Simulation summary

| Crystal | Symmetry | Case | Functional | N(E) within ~0.4 eV of E_F [states/eV per atom] |
|---|---|---|---|---|
| V3Te2 | Fmmm, orthorhombic | - | r²SCAN+D3(BJ) | 0.684 |
| TiSi4TaC6 | P3m1 | - | hybrid DFT (HSE06) | 0.141 |
| Y3Zr2N4 | P-3m1, trigonal | neutral N vacancy (V_N) (site 2 of 2), 36-atom cell | DFT (r2SCAN) | 0.394 |
| Pd3S4 | Fd-3m, cubic | - | OFR2 | 0.445 |
| Ti3In | Pm-3m, cubic | - | DFT (LDA) | 1.355 |
| Ba5Sr5Mg2 | C2/m, monoclinic | neutral Mg vacancy (V_Mg), 36-atom cell | hybrid DFT (HSE06) | 1.176 |
| BaPdSn3 | I4mm, tetragonal | neutral Sn vacancy (V_Sn) (8-fold site), 25-atom cell | DFT (r2SCAN) | 0.385 |
| InTe-II | - | Bi dopant on an In site (Bi_In), 1 in 16 | DFT (r2SCAN) | 0.436 |